First-principles data

Task: estimate the HSE06 hybrid DFT result for a-Si0.8Al0.2O1.629N0.181 (remark: a learned potential made the glass).
Answer: calculated gap with tail states 5.334 eV

Q: What does r2SCAN meta-GGA give for amorphous Si65Y21Ta14 oxynitride with 11% N (remark: a learned potential made the glass)?
A: The calculated gap with tail states is 3.423 eV.

Q: What does HSE06 hybrid DFT give for a-Si0.5Al0.26Y0.24O1.045N0.47 (remark: a learned potential made the glass)?
A: The calculated gap with tail states is 4.350 eV.

Q: What does HSE06 hybrid DFT give for a-Si0.5Y0.35Al0.15O1.524N0.151 (remark: a learned potential made the glass)?
A: The calculated gap with tail states is 5.051 eV.

Task: estimate the HSE06 hybrid DFT result for amorphous 42.5Al2O3-50.7SiO2-6.7Sc2O3 (mol%) (remark: a learned potential made the glass).
Answer: calculated gap with tail states 5.696 eV

Task: estimate the HSE06 hybrid DFT result for amorphous Si54Mg40Ti6 oxynitride with 25% N (remark: a learned potential made the glass).
Answer: calculated gap with tail states 3.760 eV

Q: What does HSE06 hybrid DFT give for a-Si0.69Sr0.31O1.067N0.415 (remark: a learned potential made the glass)?
A: The calculated gap with tail states is 4.143 eV.

Q: What does HSE06 hybrid DFT give for amorphous 92.5SiO2-7.5Al2O3 (mol%) (remark: a learned potential made the glass)?
A: The calculated gap with tail states is 6.308 eV.

Task: estimate the r2SCAN meta-GGA result for amorphous 74.2SiO2-25.8Y2O3 (mol%) (remark: a learned potential made the glass).
Answer: calculated gap with tail states 4.780 eV

Task: estimate the r2SCAN meta-GGA result for amorphous 55.6SrO-33.3SiO2-11.1Al2O3 (mol%) (remark: a learned potential made the glass).
Answer: calculated gap with tail states 4.025 eV

Task: estimate the HSE06 hybrid DFT result for amorphous 58SiO2-37MgO-5TiO2 (mol%) (remark: a learned potential made the glass).
Answer: calculated gap with tail states 4.688 eV

Q: What does HSE06 hybrid DFT give for amorphous Si93Mg7 oxide (remark: a learned potential made the glass)?
A: The calculated gap with tail states is 6.028 eV.

Q: What does HSE06 hybrid DFT give for amorphous Si61La32Al7 oxide (remark: a learned potential made the glass)?
A: The calculated gap with tail states is 5.897 eV.

Q: What does HSE06 hybrid DFT give for amorphous 38.9Al2O3-61.1SiO2 (mol%) (remark: a learned potential made the glass)?
A: The calculated gap with tail states is 5.693 eV.

Q: What does HSE06 hybrid DFT give for a-Si0.51Al0.49O1.255N0.334 (remark: a learned potential made the glass)?
A: The calculated gap with tail states is 4.936 eV.

Q: What does HSE06 hybrid DFT give for a-Si0.86Ti0.08Al0.06O1.635N0.223 (remark: a learned potential made the glass)?
A: The calculated gap with tail states is 3.791 eV.

Q: What does HSE06 hybrid DFT give for amorphous 91.9SiO2-8.1Y2O3 (mol%) (remark: a learned potential made the glass)?
A: The calculated gap with tail states is 6.151 eV.

Q: What does HSE06 hybrid DFT give for a-Si0.79Al0.21O1.09N0.537 (remark: a learned potential made the glass)?
A: The calculated gap with tail states is 4.812 eV.

Task: estimate the HSE06 hybrid DFT result for amorphous Si38Al34Y28 oxynitride with 31% N (remark: a learned potential made the glass).
Answer: calculated gap with tail states 4.320 eV

Q: What does HSE06 hybrid DFT give for a-Si0.67Al0.33O1.076N0.506 (remark: a learned potential made the glass)?
A: The calculated gap with tail states is 4.705 eV.

Q: What does r2SCAN meta-GGA give for a-Al0.54Si0.46O1.603N0.084 (remark: a learned potential made the glass)?
A: The calculated gap with tail states is 3.977 eV.

Task: estimate the HSE06 hybrid DFT result for amorphous Si73Y15Al12 oxynitride with 35% N (remark: a learned potential made the glass).
Answer: calculated gap with tail states 4.550 eV

Task: estimate the HSE06 hybrid DFT result for amorphous Si79Mg11Ti10 oxide (remark: a learned potential made the glass).
Answer: calculated gap with tail states 4.431 eV

Task: estimate the HSE06 hybrid DFT result for a-Zr18.18Al18.18O63.64 (remark: a learned potential made the glass).
Answer: calculated gap with tail states 5.27 eV